Crystal & Space group & Functional & Remark & Directionally averaged hole effective mass (harmonic mean) [m_e] \\
\hline
YInB2N4 & P2/m & PBEsol & doubtful & 0.737 \\